Al5P3As2 (space group Imm2), (010) surface, 9.8 Å film / HSE06@PBE / theoretical electronic band gap: 1.62 eV